Calculated properties

| Formula | Case | Method | Remark | Result |
|---|---|---|---|---|
| thermal ALD of HfSi on Si-terminated HfSi(210) (axes b < c < a) from HfF4, then SiH3CH3 | doses: 10 Pa for 2 s then 100 Pa for 10 s, with 5 s purges | a mean-field microkinetic model on RPBE//rev-vdW-DF2 (worse than guessing on published processes) | this model missed its lab check; saturation is unsure, as dense layers rebuild the surface; no growth of HfSi; that may be false, as this functional puts deposition too far uphill | net Hf atom uptake per ALD cycle at 100 °C 0.00 atoms/nm²; net Si atom uptake per ALD cycle at 100 °C 0.00 atoms/nm²; net Hf atom uptake per ALD cycle at 200 °C 0.00 atoms/nm²; net Si atom uptake per ALD cycle at 200 °C 0.00 atoms/nm²; net Hf atom uptake per ALD cycle at 300 °C 0.00 atoms/nm²; net Si atom uptake per ALD cycle at 300 °C 0.00 atoms/nm² |
| thermal ALD of HfN on Hf/N-terminated HfN(100) from HfCpCl3, then NH3 | doses: 10 Pa for 2 s then 100 Pa for 10 s, with 5 s purges | a mean-field microkinetic model on rev-vdW-DF2 (worse than guessing on published processes) | this model missed its lab check; the model lacks some of a nitride's states, so a lack of growth may be false; growth from the precursor alone may be false; the model has no sink for the precursor's carbon, so any that stays limits growth; saturation is unsure, as dense layers rebuild the surface; no growth of HfN, with solid C favoured; that may be false, as this functional puts deposition too far uphill | net Hf atom uptake per ALD cycle at 300 °C 0.00 atoms/nm²; net N atom uptake per ALD cycle at 300 °C 0.00 atoms/nm²; net Hf atom uptake per ALD cycle at 400 °C 0.00 atoms/nm²; net N atom uptake per ALD cycle at 400 °C 0.00 atoms/nm² |